Calculated properties

formula  space group  case  method  remark  result
monoclinic Hg$_{6}$Se$_{3}$TeS$_{2}$  P2, No. 3  -  GGA-PBEsol  -  hole mass (harmonic mean over directions) 0.638 m_e
AgHF2  R-3m  -  GGA-PBE  doubtful  hole mass (harmonic mean over directions) 4.975 m_e
cubic ordered Sn$_{0.25}$Si$_{0.75}$C  P$\bar{4}$3m, No. 215  uniaxial strain ∥ [111]: -0.8%  GGA-PBE  -  hole mass (harmonic mean over directions) 0.618 m_e; energy relative to the unstrained cell 1.008 meV/atom; uniaxial stress, positive in tension -3.418 GPa
Rb5PBr2  P4/mmm  -  PBEsol+D3(BJ)  -  hole mass (harmonic mean over directions) 1.940 m_e
rhombohedral InSb$_{3}$S$_{6}$  R3m, No. 160  applied [11$\bar{2}$0]–[1$\bar{1}$00] shear of +2.25%  vdW-DF-C09  -  hole mass (harmonic mean over directions) 0.754 m_e
trigonal Ga$_{3}$AlIn$_{2}$N$_{6}$  P31m, No. 157  +3% strain along the [1$\bar{1}$00] axis, no transverse cell relaxation  PW91  -  hole mass (harmonic mean over directions) 0.356 m_e
orthorhombic ordered Mo$_{0.75}$W$_{0.25}$S$_{2}$  Pmm2, No. 25  -  GFN1-xTB (tight binding)  doubtful: it relaxed to a cell whose proportions differ from the given one's by over 8%  hole mass (harmonic mean over directions) 0.942 m_e; shear modulus (Hill average) 27.93 GPa; Young's modulus (Hill average) 71.80 GPa; Poisson's ratio (Hill average) 0.285
tetragonal In$_{2}$Te$_{5}$ (diindium pentatelluride)  I4/m, No. 87  -  GGA-PBEsol  -  hole mass (harmonic mean over directions) 0.291 m_e; shear modulus (Hill average) 15.26 GPa; Young's modulus (Hill average) 36.39 GPa; elastic constant C11 42.36 GPa; elastic constant C12 3.51 GPa
rhombohedral Pb$_{4}$ZrO$_{6}$  R$\bar{3}$c, No. 167  -  GGA-PBE  -  hole mass (harmonic mean over directions) 0.852 m_e
rhombohedral Li$_{7}$TaO$_{6}$  R3, No. 146  uniaxial strain ∥ [1$\bar{1}$00]: +1.5%  GGA-PBE  -  hole mass (harmonic mean over directions) 1.171 m_e
rhombohedral HfGeSi$_{4}$N$_{8}$  R3m, No. 160  biaxially strained by -2% in the (10$\bar{1}$0) plane  DFT-LDA  -  hole mass (harmonic mean over directions) 0.773 m_e; energy relative to the unstrained cell 14.28 meV/atom; mean in-plane stress, positive in tension -12.51 GPa
tetragonal Cs$_{3}$TaO$_{8}$  I$\bar{4}$2m, No. 121  biaxially strained by +1.5% in the (110) plane  DFT-LDA  doubtful  hole mass (harmonic mean over directions) 3.655 m_e
alpha-quartz SiO2  P3221  -  GGA-PBEsol  doubtful  hole mass (harmonic mean over directions) 3.293 m_e
trigonal TiSi$_{3}$O$_{8}$  P3m1, No. 156  -  GLLB-SC  -  hole mass (harmonic mean over directions) 1.763 m_e
trigonal SrSb$_{2}$O$_{6}$ (strontium metaantimonate)  P$\bar{3}$1m, No. 162  cell parameters taken from SrBi$_{2}$O$_{6}$  MS2  -  hole mass (harmonic mean over directions) 4.124 m_e
monoclinic Mg$_{2}$GeHfO$_{6}$  Cc, No. 9  -  r²SCAN  doubtful  hole mass (harmonic mean over directions) 6.887 m_e